[DFT-r2SCAN] antifluorite Mg2Ge (space group Fm-3m), Sb substituting for Mg, 1 in 32: substitutional energy = 2.46 eV
[N12] Al2Ga5Sb7 (space group I-4m2, tetragonal), Ge on the Sb site (GeSb) (site 4 of 4), 1-in-14 replacement (remark: doubtful: it includes the strain energy of another functional's geometry): substitutional energy = 0.72 eV